{"compound": "AlBN2", "space_group": "Pm", "system": "+3.6% biaxial strain in the (100) plane, other dimensions held", "method": "DD-PBE0", "calculated smallest direct gap [eV]": 4.920}
{"compound": "Au3Zn2", "space_group": "I4/mmm", "method": "PBEsol", "heat of formation [eV/atom]": -0.19}
{"compound": "LaAuGa6", "space_group": "P4/mmm", "system": "at 20 GPa", "method": "optB88-vdW", "mean atomic volume [Å³/atom]": 16.9}
{"compound": "FeCu2Ga4", "space_group": "I4/mmm", "system": "-3% biaxial strain in the (100) plane, other dimensions held", "method": "r2SCAN", "lowest zone-center optical phonon frequency (negative if imaginary) [1/cm]": 71.11}